First-principles data

formula, space group, expt., method, θD^el [K]
TlVF6, R-3m, -, rVV10, 184.0
CdZnSi2As4, I-4, -, GGA-PBEsol, 324.8
KAg3Se2, P-3m1, -, GGA-PBEsol, 141.5
Mg3Zn3SiO8, C2/m, -, GGA-PBEsol, 652.0
CaHgBr2, R-3m, -, GGA-PBEsol, 98.64
Ti3Al, Pmmn, "Ti0.75Al0.25 (alloy, α2): Debye temperature 495 K (calorimetric, low-temperature calorimetry)", PET-OMAD-S (machine-learned potential), 481.2
Y3BiO2S4, Cm, -, SevenNet-0 (machine-learned potential), 277.8
Ga4AlAs2Sb3, Imm2, -, PET-OMat-S (machine-learned potential), 276.0